Calculations on an isolated slab with 6 metal-atom layers built from bulk ferroelectric Pca21 ZrO2 in the (001) orientation (polar axis c, 1×2 cell, with 2 × (OH⁻ added on the positive face and H⁺ added on the negative face), doped with 2 Y for Zr and 1 O vacancy per 53 Å² cell, dopants in the outermost cation layer at the polarization's positive face) with r²SCAN+rVV10 (remark: not checked against measurements; includes a lasting rearrangement of the host) yield an average effective coordination number of Y of 5.75, an average Y bond length of 2.289 Å, an average q_Bader(Y) of 2.25 e, a shortest interatomic distance d(Y–Y) of 3.70 Å, a minimum distance between Y and the oxygen vacancy of 2.48 Å and a mean bond-vector change far from the dopant atoms of 0.02 Å.